When Nb3MoRu2 in P4/mmm, no. 123 is calculated with DFT (PBEsol) (remark: without LO-TO splitting), the highest-frequency Γ mode without LO–TO splitting is 247 cm⁻¹.